First-principles data

Formula  Symmetry  System  Functional  Remark  Result
S1 Se2  No. 4  Cl incorporated on the Se sublattice (site 2 of 2), substituted fraction x = 1/24  PBE0  -  theoretical gap between the highest occupied and lowest unoccupied levels 1.650 eV; total spin moment ms of the cell 1 μ_B; largest on-site spin moment 0.341 μ_B
Bi1 Ca1 Fe2 O6  No. 146  Mn incorporated on the Fe sublattice (site 2 of 2), 12.5% Mn doping  HSE  -  total spin moment ms of the cell 35 μ_B; largest on-site spin moment 3.954 μ_B
Ge1 Ru2 Sn1 (110) surface  No. 123  6.5 Å slab  v2-sregTM  -  E_vac − EF 4.68 eV
Nb7 Rh6 (10-11) surface  No. 166  8.9 Å slab  HSE  -  E_vac − EF 4.20 eV
Ba1 Ni1 P3 Pt1  No. 14  -  WC  -  DOS within ~0.4 eV of EF 0.273 states/eV per atom
Np1 O4 Se4 Th3  No. 107  -  MACE-MPA-0 (machine-learned potential)  -  VRH shear modulus G 46.89 GPa; E_Hill 123.7 GPa; highest Gamma-point phonon wavenumber of the calculated cell 501.4 cm-1; formation energy referenced to the P4/nmm phases of NpOSe and ThOSe 27.01 meV per atom; ν (Hill average) 0.319; longitudinal wave speed cL in a polycrystal 4.277 km/s
antifluorite Mg2Si (311) surface  -  22.9 Å slab  r²SCAN  -  electron affinity χ 3.61 eV
Ce1 Ni9 Si2  No. 141  Pt incorporated on the Ni sublattice (12-fold site), substituted fraction x = 1/18  HSE  -  DOS within ~0.4 eV of EF 0.471 states/eV per atom
InSiO3  P-31m  -  r²SCAN  -  50th-percentile optical transition energy 9.741 eV
Hf1 Se8 Ti1 V2  No. 12  two-dimensional structure, 2-layer-thick film  rVV10  -  cleavage energy Ecl 0.46 J/m²
C1 N2 Nb3 (001) surface  No. 71  14.1 Å slab  r²SCAN  -  surface energy σ 2.00 J/m²
Co1 Cr2 Ga1 O6  No. 146  -  RS-DDH  doubtful  theoretical largest eigenvalue gap in the neighborhood of the Fermi level 1.579 eV; theoretical gap between the highest occupied and lowest unoccupied levels 1.579 eV